Calculated properties

Q: What does ωB97X-D3(BJ) give for the gas-phase oxidative addition Ir(hfac)(CO) + NH3 → IrH(hfac)(NH2)(CO) (hfac: hexafluoroacetylacetonate) (remark: a species has a lower, rearranged form)?
A: The entropy of reaction at 298 K and 1 bar is -157.1 J/(mol K) and the ZPE contribution to the enthalpy of reaction is 4.4 kJ/mol.

Q: What does LAK on r2SCAN geometries give for an In atom (bonded to 5 O at 2.07 to 2.27 Å) in amorphous In-Ga-Zn oxide (In:Ga:Zn = 3:1:1) (defect-free, quenched sample 2) (remark: such values missed their lab check, which had only other elements; a learned potential made the glass)?
A: The ¹¹⁵In NQCC (C_Q) is 295 MHz.

Q: What does DFT (r2SCAN) give for a Si vacancy near the Si3N4/Si(001) interface (site with 4 bonded Si neighbours, 5.5 Å into Si from interface 2) (remark: one site in one model; the same calculation in HSE06 missed its lab check)?
A: The Hubbard U of the defect level, U_eff, with q = -1 as the middle charge state is 0.27 eV.

Task: estimate the DFT (LDA) result for w-AlN:(Mg,O) with Mg substituting 2.08% of cations and O substituting 2.08% of anions (zero pressure, one Al47MgN47O SQS) (remark: not checked against measurements).
Answer: cell parameter a 3.092 Å and c lattice parameter 4.946 Å

Task: estimate the ωB97M-V/SMD//B3LYP-D4 result for Si–O bond cleavage in Si(OH)3-OSiH3 (SiO2 cluster model) by HF with HCl in aqueous solution (reactants plus 3 explicit H2O, preformed etchant complex conc. 1 M, associative mechanism) (remark: this method missed its lab check).
Answer: electronic energy of the exit-channel complex relative to the separated-reactant asymptote -68.9 kJ/mol

Task: estimate the DFT (r2SCAN) result for a Ga atom (bonded to 4 O; 2.33 Å from the defect) at interstitial H (charge -1; as a hydroxyl; nearest metals Ga at 2.3 Å, In at 2.4 Å, Ga at 2.4 Å, Ga at 2.6 Å and In at 3.0 Å) in amorphous InGaZnO4 (remark: not checked against measurements; a learned potential made the glass; metals trap two of the electrons, and in HSE06 such forms are almost never as stable as charge +1; includes a lasting rearrangement of the glass; without the cell's charged background, about 0.2 eV higher per unit of positive charge; with the core hole its sign may differ).
Answer: Ga 1s XPS binding energy shift (initial-state approximation) referenced to the mean of all Ga sites in the defect-free film -0.07 eV and ΔEB(Ga 1s, initial state) with respect to the same site in the defect-free cell 0.00 eV

Q: What does DFT (PBEsol) give for Ta30Al45N25 in amorphous form (amorphized by a melt-quench cycle) (remark: a learned potential made the glass)?
A: The DOS(EF) is 0.37 states/(eV atom).

Q: What does HSE06-D3(BJ)//r2SCAN+rVV10 give for the reaction MoCl5 → MoCl4* + Cl* at a full inhibitor layer of butylsilane (bound by SiH3(nBu) + H* → SiC4H11* + H2; 2.7 per nm²), less one molecule per cell, on amorphous Al2O3 with 7.2 OH per nm² (1.11 nm² cell) (remark: not checked against measurements; in the adsorbed product the ligand only bridges to the surface; one patch of a glass that a learned potential made; the slab has a lower form)?
A: The energy change of reaction from isolated reactants to adsorbed products is -1.27 eV.

Task: estimate the DFT (PBEsol) result for the band of the symmetric C-H stretch of CH2 bonded to two C (mixed with the symmetric C-H stretch of CH2 bonded to C and Si; one mode per cell) at the reacting site after the step O-H* + Si(nPr)Cl3 → O-Si(nPr)Cl2* + HCl on a-SiO2 with 4.1 surface OH sites per nm² (cell area 1.5 nm²) (remark: one small patch, and a learned potential made the glass; the product may have lower forms).
Answer: bond length averaged over the stretching bonds 1.106 Å

Task: estimate the r2SCAN+rVV10 result for the etch step *ZnF2 + *O + HF(g) + H2O(g) → *ZnF2-F + *O-H + H2O(g) (HF splitting its H-F bond over ZnF2 and O, with H2O as the proton's relay) on fluorinated wurtzite ZnO(0001), with 5.6 bridging F per nm² (1.08 nm² surface cell) (remark: not checked against measurements; a higher saddle may lie on the way; other bonds change too; the barrier may be largely the molecule's release from another site; the polar slab has an unscreened field; the product isn't quite the equation's).
Answer: reverse activation energy from the adsorbed products 1.06 eV

Task: estimate the HISS result for germanium on the nitrogen site in AlN (net spin moment: 2 μB for charge +1, 1 μB for charge 0) (remark: such values missed their lab check).
Answer: photon energy of vertical emission on electron capture at charge +1, if radiative 3.01 eV, vertical photoionization energy for electron emission from charge state 0 4.69 eV, vertical emission energy for recombination of a valence band hole with the defect in charge state 0 1.93 eV and optical ionization energy (vertical) for hole detrapping from charge +1 3.61 eV

Task: estimate the transition-state theory on ωB97M-V//r2SCAN+rVV10 result for H2O adsorbed on a full inhibitor layer of benzenethiol (bound by PhSH + OH* → C6H5S* + H2O; 4.2 per nm²) on amorphous HfO2 with 6.7 OH per nm² (1.19 nm² cell, gas at 10 Pa) (remark: r2SCAN+rVV10 missed its lab check on layers' densities and losses; one patch of a glass that a learned potential made).
Answer: log10(equilibrium coverage) of the molecularly adsorbed species at 250 °C, as a fraction of sites and with reactions neglected -1.8

Task: estimate the HSE06 on r2SCAN geometries result for an O atom (bonded to 3 Ga; 3.01 Å from the defect) at interstitial H (charge +1; as a hydroxyl; nearest metals Ga at 2.5 Å, Ga at 2.5 Å, Ga at 2.7 Å, Ga at 3.3 Å and Ga at 3.5 Å) in a-In-Ga-O (cation ratio In:Ga = 1:2) (remark: such values missed their lab check; a learned potential made the glass).
Answer: ¹⁷O NMR quadrupolar coupling parameter C_Q 6.73 MHz

Q: What does harmonic transition-state theory on rev-vdW-DF2 give for the reaction of adsorbed cyclo[C(CH)CHCHCHCH] with adsorbed O to adsorbed cyclo[C(C)CHCHCHCH] and OH on Ir(211) (remark: this method missed its lab check on barriers)?
A: The log10 of the forward rate constant in s⁻¹ at 200 °C, per site at unit coverages is 0.0, the log10 of the forward rate constant in s⁻¹ at 300 °C, per site at unit coverages is 2.3, the log10 of the forward rate constant in s⁻¹ at 400 °C, per site at unit coverages is 4.0 and the log10 kb (s⁻¹ per site, unit coverages) at 300 °C is 0.0.

Q: What does DFT (PBEsol) give for the Σ29 (730)[001] symmetric tilt grain boundary in bcc W (remark: the same calculation in r2SCAN missed its lab check)?
A: The grain boundary energy is 2.824 J m-2.

Q: What does PBE0-D3(BJ)//ωB97X-D3(BJ) give for ion-pair production in the gas phase (e + OsO2Cl2 → OsOCl2⁺ + O⁻ + e) (remark: not checked against measurements)?
A: The 0 K thermochemical limit for the reaction is 12.37 eV.